Computed values

According to r2SCAN-D4//PBE0-D3(BJ), the gas-phase reaction Ge(OiPr)4 + H2O → Ge(OH)(OiPr)3 + iPrOH (remark: not checked against measurements; the barrier from the reactants' complex may be much higher) has an enthalpy of activation at 298 K (one step, relative to separated reactants) of 39.9 kJ mol⁻¹. At the ωB97M(2)//PBE0-D3(BJ) level, the gas-phase reaction SiMe3(NEtMe) → SiMe3(NHMe) + C2H4 (remark: not checked against measurements) shows an enthalpy of activation at 298 K (one step) of 275.0 kJ mol⁻¹. According to r2SCAN-D4//ωB97M-V, the gas-phase reaction Ti(vinyl)Cl3 → TiHCl3 + C2H2 (remark: not checked against measurements; the saddle lies below the separated products) has an enthalpy of activation at 298 K (one step) of 189.3 kJ mol⁻¹. At the r2SCAN-D4//ωB97X-D3(BJ) level, the gas-phase abstraction TiCpCl3 + CH3 → TiCpCl2 + CH3Cl (remark: the same calculation in ωB97M-V missed its lab check on activation energies; the saddle lies below the separated products) shows an activation enthalpy ΔH‡ at 298 K for the doublet pathway from isolated reactants of 25.1 kJ mol⁻¹. At the ωB97M-V//PBE0-D3(BJ) level, the gas-phase reaction AlMe2(OiPr) + HF → AlMe2F + iPrOH (remark: not checked against measurements; the reactants first form a complex; the barrier from the reactants' complex may be much higher) shows an enthalpy of activation at 298 K (one step, relative to separated reactants) of -40.8 kJ mol⁻¹, an activation Gibbs energy ΔG‡ at 298 K and 1 bar for a single step, with separated reactants as the zero of energy of 2 kJ mol⁻¹, an activation Gibbs energy ΔG‡ at 500 K and 1 bar for a single step, with separated reactants as the zero of energy of 32 kJ mol⁻¹ and an activation Gibbs energy ΔG‡ at 700 K and 1 bar for a single step, with separated reactants as the zero of energy of 62 kJ mol⁻¹. At the CCSD(T)//PBE0-D3(BJ) level, the gas-phase reaction AsF3 + NH3 → AsF2(NH2) + HF (remark: not checked against measurements; the barrier from the reactants' complex may be much higher) shows an enthalpy of activation at 298 K (one step, relative to separated reactants) of 60.4 kJ mol⁻¹. According to ωB97M(2)//PBE0-D3(BJ), the gas-phase reaction SiMeCl3 + NH3 → SiCl3(NH2) + CH4 (remark: not checked against measurements; the barrier from the reactants' complex may be much higher) has an enthalpy of activation at 298 K (one step, relative to separated reactants) of 212.7 kJ mol⁻¹. According to PBE0-D3(BJ), the gas-phase reaction InH2(iPr) → InH3 + propene (remark: not checked against measurements) has an enthalpy of activation at 298 K (one step) of 139.0 kJ mol⁻¹ and a molar entropy of activation for one step at 298 K and 1 bar of -13 J/(mol K). At the PW6B95-D3(BJ)//ωB97X-D3(BJ) level, the gas-phase reaction WF6 + Si(OH)2(OSiH3)2 → W(OSi(OH)(OSiH3)2)F5 + HF (second reactant: a molecular model of a geminal silanol; surface modeled: silica) (remark: not checked against measurements) shows an enthalpy of the singlet transition state relative to the separated reactants at 298 K of 49.5 kJ mol⁻¹. At the CCSD(T)//PBE0-D3(BJ) level, the gas-phase reaction SbH2(NiPr2) → SbH3 + iPrN=CMe2 (remark: not checked against measurements) shows an enthalpy of activation at 298 K (one step) of 259.8 kJ mol⁻¹. According to ωB97M-V//ωB97X-D3(BJ), the gas-phase oxidative addition Ru(chd)(CO)2 + SiH2Cl2 → Ru(SiH2Cl)(chd)Cl(CO)2 (chd: 1,3-cyclohexadiene) (remark: this method missed its lab check on activation energies; part of the path wasn't followed, so the barrier may be higher) has an enthalpy of the singlet transition state relative to the separated reactants at 298 K of -19.3 kJ mol⁻¹. At the CCSD(T)//PBE0-D3(BJ) level, the gas-phase reaction GaF3 + H2O → GaF2(OH) + HF (remark: not checked against measurements; the saddle lies below the separated products; the reactants first form a complex; the barrier from the reactants' complex may be much higher) shows an enthalpy of activation at 298 K (one step, relative to separated reactants) of -33.4 kJ mol⁻¹. At the ωB97M-V//PBE0-D3(BJ) level, the gas-phase reaction Ge2H6 + H2O → GeH2(GeH3)(OH) + H2 (remark: not checked against measurements; the barrier from the reactants' complex may be much higher) shows an enthalpy of activation at 298 K (one step, relative to separated reactants) of 199.5 kJ mol⁻¹, an activation Gibbs energy ΔG‡ at 298 K and 1 bar for a single step, with separated reactants as the zero of energy of 237 kJ mol⁻¹, an activation Gibbs energy ΔG‡ at 500 K and 1 bar for a single step, with separated reactants as the zero of energy of 263 kJ mol⁻¹ and an activation Gibbs energy ΔG‡ at 700 K and 1 bar for a single step, with separated reactants as the zero of energy of 288 kJ mol⁻¹. At the PW6B95-D3(BJ)//ωB97X-D3(BJ) level, the gas-phase reaction Hf(CH3O)(MeCp)2(CH3) + B(OH)(OSiH3)2 → Hf(OB(OSiH3)2)(CH3O)(MeCp)(CH3) + MeCpH (second reactant: a molecular model of boron's hydroxyl; surface modeled: silica; MeCpH: 1-methylcyclopentadiene) (remark: not checked against measurements; part of the path wasn't followed, so the barrier may be higher) shows an enthalpy of the singlet transition state relative to the separated reactants at 298 K of 68.1 kJ mol⁻¹. According to PW6B95-D3(BJ)//ωB97X-D3(BJ), the gas-phase conversion of Pt(CH$_2$CHCH$_2$)$_2$ to Pt(CH$_2$CHCH$_2$)(HCOO) via protonolysis by HCOOH with release of CH$_3$CHCH$_2$ (remark: the same calculation in ωB97M-V missed its lab check on activation energies; part of the path wasn't followed, so the barrier may be higher) has an enthalpy of the singlet transition state relative to the separated reactants at 298 K of 55.3 kJ mol⁻¹. According to PBE0-D3(BJ)//ωB97X-D3(BJ), the gas-phase silylation InCp + SiH4 → In(SiH3) + CpH (remark: not checked against measurements) has an enthalpy of the singlet transition state relative to the separated reactants at 298 K of 171.1 kJ mol⁻¹.